DFT results

When IrCuO₃ (R-3c, rhombohedral) is calculated with DFT-PBE, the energy of formation is -0.58 eV per atom.
We ran DFT (LDA) on a sheet of MoW₂S₃Se₃ (Cm, monoclinic) (1-layer slab) (remark: doubtful: it includes the strain energy of another functional's geometry) and found that its energy of formation is -0.82 eV per atom.